Calculated properties

DD-RSH-CAM gives Ti at the B position in c-boron arsenide a dNN(Ti–B) at q = 0 of 2.21 Å, an off-center displacement of Ti (charge state 0) of 1.89 Å, a dNN(Ti–B) at q = -1 of 2.17 Å and an off-center displacement of Ti (charge state -1) of 1.99 Å.